First-principles data

compound, symmetry, system, method, remark, result
rhombohedral Ag₃SbTe₃, R3̄, -, r2SCAN+rVV10, -, G 18 GPa; tensile modulus 47 GPa
triclinic BiMoO₄, P1̄, -, r2SCAN meta-GGA, -, computed energy gap 0.58 eV
orthorhombic CsBiMgSe₃, Cmcm, -, r2SCAN+rVV10, -, computed energy gap 1.30 eV
cubic Mn₁₅Ni₁₆Zn, Fm3̄m, -, r2SCAN meta-GGA, -, average volume per atom 12.4 Å^3/atom
tetragonal PdSi₁₅C₁₆, I4̄2m, -, r2SCAN meta-GGA, -, average volume per atom 10.5 Å^3/atom
rhombohedral ZrTaC₂, R3̄m, (101̄4)-oriented surface, the study of adsorption in BEEF-vdW (on RPBE's structures), -, standard deviation of the hydrogen adsorption energy over the BEEF-vdW ensemble 0.11 eV
rhombohedral RbNa₃Ag₈, R3m, (0001)-oriented surface, "RPA, on RPBE's structures", relaxed again to a volume 11% larger than its try's, OH adsorption energy (RPA) -0.34 eV
orthorhombic RbY₂CuS₄, Cmcm, -, "r2SCAN+rVV10, without spin-orbit coupling, at 300 K", -, electron density-of-states effective mass 0.90 mₑ; DOS effective mass md* for holes 1.28 mₑ
monoclinic Rb₂Ti₄O₉, C2/m, -, r2SCAN+U, -, average volume per atom 14.0 Å^3/atom
Zr3WN6, Ia-3, -, r2SCAN meta-GGA, -, electron density-of-states effective mass 0.72 mₑ; DOS effective mass md* for holes 1.50 mₑ; minimum interband spacing to the next-higher band over near-edge electron states 0.33 eV; minimum directional electron effective mass 0.77 mₑ; largest principal value of the conduction-band effective mass tensor 0.77 mₑ; magnitude of the exchange splitting of the conduction band edge 0.00 eV
Sr2CaTeO6, P21/c, -, r2SCAN meta-GGA, -, K0 121 GPa
Y3NTe3, P21/c, elements: metals, r2SCANh, another defect is cheaper, minimum swap energy ΔE_swap over pairs of unlike atoms 5.79 eV
orthorhombic W₅Pt₃, Cmmm, (110)-oriented surface, r2SCAN meta-GGA, -, specific surface energy 2.89 J/m²
rhombohedral AsTe₃, R3̄m, -, r2SCAN meta-GGA, -, K0 60 GPa
okayamalite (Ca₂SiB₂O₇), -, -, r2SCAN meta-GGA, -, mass density 3.31 g/cc; energy above the convex hull of competing phases -1 meV atom⁻¹; atomization energy per atom 6.50 eV per atom
Ruddlesden-Popper Sr3Cr2O7, I4/mmm, -, r2SCAN meta-GGA, -, G 88 GPa; tensile modulus 224 GPa
cubic In₃AlAs₄, P4̄3m, Ag_In center, "the study of a defect (r2SCAN+rVV10, against HSE06's band edges)", -, mid-gap defect formation energy in the most favourable chemical-potential limit 1.67 eV
GaNbO4, C2/m, (010) surface, r2SCAN meta-GGA, -, specific surface energy 0.90 J/m²
cubic ZrNi₄Sn, F4̄3m, (100)-oriented surface, r2SCAN meta-GGA, -, specific surface energy 1.77 J/m²
monoclinic Ni₄Ge₃Si, P2₁/m, "(016)-oriented surface, no spin", r2SCAN meta-GGA, -, specific surface energy 1.54 J/m²
chalcopyrite AgAlSe₂, -, wavelength: 589, HSE06 hybrid DFT, -, index of refraction at λ = 589 nm (HSE06) 2.53; HSE06 birefringence at 589 nm 0.038
monoclinic Ag₁₃Ga₅, Pm, -, RPBE, relaxed again to a volume 8% larger than its try's, "adsorption energy of atomic hydrogen at the GGA-RPBE level 0.24 eV; OOH adsorption energy using the revised PBE functional of Hammer, Hansen and Nørskov 3.543 eV; RPBE adsorption energy of H relative to that of OOH -3.31 eV"
monoclinic NbMoS₄, Pm, -, rev-vdW-DF2, -, net magnetic moment μ 0.00 μ_B/atom
orthorhombic BaLaAgTe₃, Pnma, -, HSE06 hybrid DFT, -, computed energy gap 1.57 eV
triclinic Zn₄Cr₃Sb(P₂O₇)₄, P1, -, r2SCAN+U, -, average volume per atom 11.5 Å^3/atom
MgF2, Pa-3, In on Mg's site, "the study of a defect (r2SCAN, against HSE06's band edges)", -, mid-gap defect formation energy in the most favourable chemical-potential limit -0.20 eV
rhombohedral In₂Ti₅N₃, R3̄m, -, GGA-PBEsol, -, enthalpy of formation -1.35 eV per atom
orthorhombic Ti₂Sn₃O₁₀, Cmm2, -, DD-r2SCANH with spin-orbit coupling, -, "bandgap difference (lowest direct − fundamental, DD-r2SCANH) 0.00 eV"
monoclinic Cu₁₁In₉, P2/m, (100)-oriented surface, r2SCAN meta-GGA, -, specific surface energy 1.01 J/m²
CdBeS2, Pna21, -, derived from a search for surface states (r2SCAN), may differ on a face or cut of like energy, surface-to-bulk band gap ratio (semilocal DFT) 100 %
triclinic Sr₃La(CN₂)₂F₅, P1, -, r2SCAN+rVV10, -, enthalpy of formation -2.54 eV per atom
trigonal GeSi₃O₈, P3₂21, Oᵢ center, "r2SCAN, against HSE06's band edges", -, "position of the defect's donor level below E_CBM 5.78 eV; acceptor transition level relative to the valence band maximum 3.73 eV; min(ET − EV, EC − ET) for the deepest defect level 3.24 eV"